MnS [R-3m], -1.5% biaxial strain in the (0001) plane; DFT-PBE; highest Γ-point phonon frequency of the simulation cell 287.9 cm⁻¹; maximum local spin moment 4.120 μB; strain energy 3.533 meV/atom; mean in-plane stress (negative in compression) -2.140 GPa; vs expt.: unstrained MnS (α, Fm-3m): ordered moment = 5 μB (for Mn, 4.2 K)
cadmium oxide (CdO), sheet, -1.2% biaxial strain in its plane; PBE+D3(BJ); highest Γ-point phonon frequency of the simulation cell 501.0 cm⁻¹; strain energy 3.284 meV/atom; average in-plane stress (tensile positive) -0.939 N/m
tetragonal niobium tetraiodide (NbI4) [#124]; DFT-PBE; highest Γ-point phonon frequency of the simulation cell 193.7 cm⁻¹
tetragonal MgMnO3 [#140]; PET-OMat-S (machine-learned potential); highest Γ-point phonon frequency of the simulation cell 790.2 cm⁻¹
lead(II) oxide (PbO), sheet; WC; highest Γ-point phonon frequency of the simulation cell 473.3 cm⁻¹
Sr2HfSnO6 [P4/mcc]; DFT-PBE; highest Γ-point phonon frequency of the simulation cell 777.8 cm⁻¹; total energy with respect to the I4/m-ordered phase 5.183 meV/atom
orthorhombic Ag2GaAlS4 [#40]; DFT-PBEsol; highest Γ-point phonon frequency of the simulation cell 443.5 cm⁻¹; total energy with respect to the I-4-ordered phase 87.41 meV/atom
tungsten disulfide (WS2), sheet; DFT-r2SCAN; highest Γ-point phonon frequency of the simulation cell 436.6 cm⁻¹
orthorhombic FePb2TaO6 [#51]; MACE-MPA-0 (machine-learned potential) (remark: not the ground state); highest Γ-point phonon frequency of the simulation cell 813.9 cm⁻¹; total energy with respect to the C2/m-ordered phase 17.99 meV/atom
orthorhombic SnCd2F6 [#65]; DFT-PBE (remark: doubtful); highest Γ-point phonon frequency of the simulation cell 358.5 cm⁻¹
tetragonal iron (Fe) [#139], -1.2% biaxial strain in the (110) plane; PET-OMat-S (machine-learned potential) (remark: doubtful); highest Γ-point phonon frequency of the simulation cell 281.5 cm⁻¹; strain energy 1.770 meV/atom; mean in-plane stress (negative in compression) -2.568 GPa
orthorhombic tin monosulfide (SnS) [#44], -2.4% biaxial strain in the (010) plane; optB88-vdW; highest Γ-point phonon frequency of the simulation cell 107.1 cm⁻¹; strain energy 14.57 meV/atom; mean in-plane stress (negative in compression) -4.033 GPa
tetragonal Pb2MnCdO4 [#123]; PET-OMat-S (machine-learned potential) (remark: doubtful: it relaxed to a cell whose proportions differ from the given one's by over 8%); highest Γ-point phonon frequency of the simulation cell 589.8 cm⁻¹
rhombohedral gallium fluoride (GaF3) [#167], on the lattice of AlF3; DFT-PBEsol; highest Γ-point phonon frequency of the simulation cell 689.8 cm⁻¹
monoclinic ScIn2AlN4 [#5]; PET-OMat-S (machine-learned potential); highest Γ-point phonon frequency of the simulation cell 634.5 cm⁻¹; total energy with respect to the Pmmm-ordered phase -21.72 meV/atom
orthorhombic Pb2ScTaS6 [#51]; PET-OMAD-S (machine-learned potential); highest Γ-point phonon frequency of the simulation cell 415.1 cm⁻¹; total energy with respect to the C2/m-ordered phase 11.07 meV/atom
orthorhombic InLi3O2 [#67]; SevenNet-0 (machine-learned potential) (remark: doubtful: it relaxed to a cell whose proportions differ from the given one's by over 8%); highest Γ-point phonon frequency of the simulation cell 689.8 cm⁻¹
tetragonal MgMnTe2 [#115], +2.4% uniaxial strain along [001]; MACE-MPA-0+D3(BJ) (machine-learned potential); highest Γ-point phonon frequency of the simulation cell 254.9 cm⁻¹; strain energy 1.106 meV/atom; stress along the uniaxial loading direction (positive for tension) 0.494 GPa
MgO [Fm-3m]; DFT-PBE; highest Γ-point phonon frequency of the simulation cell 551.6 cm⁻¹
orthorhombic iron antimonate (FeSbO4) [#65], -1.2% uniaxial strain along [010]; DFT-PBEsol; highest Γ-point phonon frequency of the simulation cell 689.1 cm⁻¹; maximum local spin moment 3.682 μB; strain energy 1.162 meV/atom; stress along the uniaxial loading direction (positive for tension) -2.814 GPa
orthorhombic W2TaN3 [#71]; SevenNet-0 (machine-learned potential); highest Γ-point phonon frequency of the simulation cell 658.1 cm⁻¹
Ti [Fm-3m]; MACE-MPA-0 (machine-learned potential); highest Γ-point phonon frequency of the simulation cell 151.5 cm⁻¹
tetragonal yttrium niobate (YNbO4) [#125]; DFT-r2SCAN; highest Γ-point phonon frequency of the simulation cell 849.8 cm⁻¹
rhombohedral indium (In) [#166]; PET-OMat-S (machine-learned potential); highest Γ-point phonon frequency of the simulation cell 130.9 cm⁻¹